DFT results

Calculations on hexagonal Mo<sub>3</sub>NbSe<sub>8</sub> in P-6m2 with r2SCAN+D3(BJ) yield a density of states within about 0.4 eV of the Fermi level of 0.221 states/eV per atom.
Calculations on tetragonal SnTi in I4/mmm with HISS yield a calculated band gap of 0.00 eV.
With HSEsol, we obtain for orthorhombic CuNiRhHf in Pmmm a volume of 13.5 Å³/atom.
With HSE06, we obtain for cubic Li<sub>4</sub>PdYb in F-43m (remark: doubtful) a density of states within about 0.2 eV of the Fermi level of 0.384 states/eV per atom.
Calculations on tetragonal ZrLaAs in P4/nmm with r²SCAN yield a resistivity times mean free path, ρλ (along c) of 35.19 10⁻¹⁶ Ω m².
With r²SCAN, we obtain for trigonal InCd<sub>9</sub>Sb<sub>2</sub> in P-3m1 a volume of 24.1 Å³/atom.
Calculations on ZnCdSi2P3As in P1 with SG4 yield a calculated smallest direct gap of 1.265 eV.
Calculations on tetragonal AuCoP in P4/nmm with HSE06 yield a lowest optical phonon at the zone centre (negative if imaginary) of 50.73 cm⁻¹.
Calculations on zircon-type VYO<sub>4</sub> (uniaxial strain ε = +1.5% along [001]) with HSEsol yield a calculated band gap of 4.33 eV. As measured, unstrained VYO4 (I41/amd) has a band gap of 3.8 eV.
With GW (G₀W₀@r2SCAN), we obtain for tetragonal ZnMg<sub>2</sub>O<sub>3</sub> in I4/mmm (+2.4% [110] uniaxial strain, lateral dimensions fixed) a calculated band gap of 4.64 eV.
With r²SCAN, we obtain for hexagonal ZnTi<sub>2</sub> in P6<sub>3</sub>/mmc (cell parameters taken from Ti<sub>2</sub>Al) a spin polarisation near the Fermi level of 10.62 % and a largest spin moment on one atom of 1.143 μB.
With optB88-vdW, we obtain for monoclinic Ti<sub>2</sub>HfS<sub>3</sub>Se<sub>2</sub>Te in Cm a density of states within about 0.4 eV of the Fermi level of 0.340 states/eV per atom.